Simulation summary

Tl2(SeH)Cl (space group P21/m); r2SCAN+rVV10 shifted to the HSE06 gap; refractive index extrapolated to infinite wavelength: 2.49; clamped-ion dielectric permittivity ε(∞): 6.20; index of refraction n for 589 nm light: 2.82; double refraction at long wavelengths: 0.189; Δn at 589 nm: 0.363; photon energy at which the direct absorption coefficient reaches 1 μm⁻¹: 2.18 eV
Ca₂AuO₂Cl (space group R-3m); r2SCAN shifted to the HSE06 gap + spin-orbit coupling; refractive index extrapolated to infinite wavelength: 2.01; clamped-ion dielectric permittivity ε(∞): 4.03; index of refraction n for 589 nm light: 2.09; double refraction at long wavelengths: 0.057; Δn at 589 nm: 0.094; Abbe coefficient: 16
BCAO (space group R-3); r2SCAN+U shifted to the HSE06 gap; refractive index extrapolated to infinite wavelength: 1.85; clamped-ion dielectric permittivity ε(∞): 3.42; index of refraction n for 589 nm light: 1.88; double refraction at long wavelengths: 0.022; Δn at 589 nm: 0.024; Abbe coefficient: 39
Li₂MnGeSe₄ (space group Pmn2₁); r2SCAN shifted to the HSE06 gap; refractive index extrapolated to infinite wavelength: 2.30; clamped-ion dielectric permittivity ε(∞): 5.28; index of refraction n for 589 nm light: 2.46; double refraction at long wavelengths: 0.033; Δn at 589 nm: 0.063; photon energy at which the direct absorption coefficient reaches 1 μm⁻¹: 2.69 eV
ScAlCO (space group P63mc); r2SCAN shifted to the HSE06 gap; refractive index extrapolated to infinite wavelength: 2.54; clamped-ion dielectric permittivity ε(∞): 6.46; index of refraction n for 589 nm light: 2.71; double refraction at long wavelengths: 0.215; Δn at 589 nm: 0.297; photon energy at which the direct absorption coefficient reaches 1 μm⁻¹: 3.48 eV
zinc ferrite (space group P3m1); r2SCAN+U shifted to the HSE06 gap; refractive index extrapolated to infinite wavelength: 2.16; clamped-ion dielectric permittivity ε(∞): 4.65; index of refraction n for 589 nm light: 2.26; double refraction at long wavelengths: 0.005; Δn at 589 nm: 0.004; photon energy at which the direct absorption coefficient reaches 1 μm⁻¹: 3.15 eV; vs observed: ZnFe2O4 (franklinite, Fd-3m): refractive index = 2.36 (at 589 nm)
C₁₃H₁₀N₂O₆ (space group P-1); r2SCAN+rVV10 shifted to the HSE06 gap; refractive index extrapolated to infinite wavelength: 1.83; clamped-ion dielectric permittivity ε(∞): 3.35; index of refraction n for 589 nm light: 1.91; double refraction at long wavelengths: 0.549; Δn at 589 nm: 0.679; Abbe coefficient: 12
Cd₄TeSeS₂ (space group I-42m); r2SCAN+rVV10 shifted to the HSE06 gap; refractive index extrapolated to infinite wavelength: 2.47; clamped-ion dielectric permittivity ε(∞): 6.08; index of refraction n for 589 nm light: 2.67; double refraction at long wavelengths: 0.007; Δn at 589 nm: 0.054; photon energy at which the direct absorption coefficient reaches 1 μm⁻¹: 1.63 eV
Cs₂LiH₃ (space group Cmcm); r2SCAN shifted to the HSE06 gap; refractive index extrapolated to infinite wavelength: 1.70; clamped-ion dielectric permittivity ε(∞): 2.88; index of refraction n for 589 nm light: 1.75; double refraction at long wavelengths: 0.010; Δn at 589 nm: 0.014; Abbe coefficient: 18
CsHg₂Br (space group P2₁/m); r2SCAN+rVV10 shifted to the HSE06 gap; refractive index extrapolated to infinite wavelength: 2.49; clamped-ion dielectric permittivity ε(∞): 6.22; index of refraction n for 589 nm light: 3.42; double refraction at long wavelengths: 0.510; Δn at 589 nm: 1.811; photon energy at which the direct absorption coefficient reaches 1 μm⁻¹: 2.17 eV
Ba₂MnF₆ (space group I4/mmm); r2SCAN+U shifted to the HSE06 gap; refractive index extrapolated to infinite wavelength: 1.57; clamped-ion dielectric permittivity ε(∞): 2.46; index of refraction n for 589 nm light: 1.58; double refraction at long wavelengths: 0.010; Δn at 589 nm: 0.011; Abbe coefficient: 75
RbBeCmF₆ (space group P2₁/m); r2SCAN shifted to the HSE06 gap; refractive index extrapolated to infinite wavelength: 1.47; clamped-ion dielectric permittivity ε(∞): 2.18; index of refraction n for 589 nm light: 1.48; double refraction at long wavelengths: 0.010; Δn at 589 nm: 0.010; Abbe coefficient: 110
K₅CuO₂(CO₃) (space group Aem2); r2SCAN shifted to the HSE06 gap; refractive index extrapolated to infinite wavelength: 1.62; clamped-ion dielectric permittivity ε(∞): 2.62; index of refraction n for 589 nm light: 1.67; double refraction at long wavelengths: 0.023; Δn at 589 nm: 0.025; photon energy at which the direct absorption coefficient reaches 1 μm⁻¹: 2.98 eV
KTl₂OsCl₈ (space group P2/m); r2SCAN+rVV10 shifted to the HSE06 gap; refractive index extrapolated to infinite wavelength: 2.97; clamped-ion dielectric permittivity ε(∞): 8.81; index of refraction n for 589 nm light: 1.93; double refraction at long wavelengths: 1.189; Δn at 589 nm: 1.132; photon energy at which the direct absorption coefficient reaches 1 μm⁻¹: 0.81 eV
CuV3(PO4)4 (space group Pm); r2SCAN+U shifted to the HSE06 gap; refractive index extrapolated to infinite wavelength: 1.98; clamped-ion dielectric permittivity ε(∞): 3.91; index of refraction n for 589 nm light: 1.75; double refraction at long wavelengths: 0.146; Δn at 589 nm: 0.222; photon energy at which the direct absorption coefficient reaches 1 μm⁻¹: 1.80 eV
BaYCuS3 (space group Cmcm); r2SCAN shifted to the HSE06 gap; refractive index extrapolated to infinite wavelength: 2.40; clamped-ion dielectric permittivity ε(∞): 5.77; index of refraction n for 589 nm light: 2.54; double refraction at long wavelengths: 0.074; Δn at 589 nm: 0.084; photon energy at which the direct absorption coefficient reaches 1 μm⁻¹: 2.76 eV
Ba₃(BO₃)As (space group P6₃/mmc); r2SCAN shifted to the HSE06 gap; refractive index extrapolated to infinite wavelength: 2.21; clamped-ion dielectric permittivity ε(∞): 4.90; index of refraction n for 589 nm light: 2.42; double refraction at long wavelengths: 0.002; Δn at 589 nm: 0.006; photon energy at which the direct absorption coefficient reaches 1 μm⁻¹: 2.62 eV
Rb₂UZrO₆ (space group Fm-3m); r2SCAN shifted to the HSE06 gap; refractive index extrapolated to infinite wavelength: 2.06; clamped-ion dielectric permittivity ε(∞): 4.26; index of refraction n for 589 nm light: 2.13; Abbe coefficient: 23; photon energy at which the direct absorption coefficient reaches 1 μm⁻¹: 4.33 eV; theoretical excess of the optical onset over the energy gap: 0.56 eV
Ca₂Ga₂Se₂S₃ (space group P-3m1); r2SCAN+rVV10 shifted to the HSE06 gap; refractive index extrapolated to infinite wavelength: 2.34; clamped-ion dielectric permittivity ε(∞): 5.49; index of refraction n for 589 nm light: 2.48; double refraction at long wavelengths: 0.025; Δn at 589 nm: 0.032; photon energy at which the direct absorption coefficient reaches 1 μm⁻¹: 2.47 eV
HfTiS₆ (space group Pm); r2SCAN+rVV10 shifted to the HSE06 gap; refractive index extrapolated to infinite wavelength: 2.88; clamped-ion dielectric permittivity ε(∞): 8.31; index of refraction n for 589 nm light: 3.24; double refraction at long wavelengths: 0.308; Δn at 589 nm: 0.417; photon energy at which the direct absorption coefficient reaches 1 μm⁻¹: 1.64 eV
rhodium trifluoride (space group Pnma); r2SCAN shifted to the HSE06 gap; refractive index extrapolated to infinite wavelength: 2.06; clamped-ion dielectric permittivity ε(∞): 4.23; index of refraction n for 589 nm light: 2.18; double refraction at long wavelengths: 0.036; Δn at 589 nm: 0.045; Abbe coefficient: 9.6
C₁₇H₁₀BrNO₃ (space group P-1); r2SCAN+rVV10 shifted to the HSE06 gap; refractive index extrapolated to infinite wavelength: 1.92; clamped-ion dielectric permittivity ε(∞): 3.68; index of refraction n for 589 nm light: 2.02; double refraction at long wavelengths: 0.379; Δn at 589 nm: 0.481; Abbe coefficient: 10
BiNpO₄(OH)₂ (space group P-1); r2SCAN shifted to the HSE06 gap + spin-orbit coupling; refractive index extrapolated to infinite wavelength: 2.26; clamped-ion dielectric permittivity ε(∞): 5.12; index of refraction n for 589 nm light: 2.47; double refraction at long wavelengths: 0.377; Δn at 589 nm: 0.547; photon energy at which the direct absorption coefficient reaches 1 μm⁻¹: 2.36 eV
NaHoCdCl₆ (space group P-31c); r2SCAN+rVV10 shifted to the HSE06 gap; refractive index extrapolated to infinite wavelength: 1.75; clamped-ion dielectric permittivity ε(∞): 3.05; index of refraction n for 589 nm light: 1.77; double refraction at long wavelengths: 0.022; Δn at 589 nm: 0.025; Abbe coefficient: 40